Be1 Pd3 (Cmcm, No. 63) by RPBE (remark: not checked against measurements) → square of the intraband plasma energy along the a axis 33.1 eV², square of the intraband plasma energy along the b axis 23.7 eV², squared Drude plasma frequency (ħω_p)² along c 18.6 eV²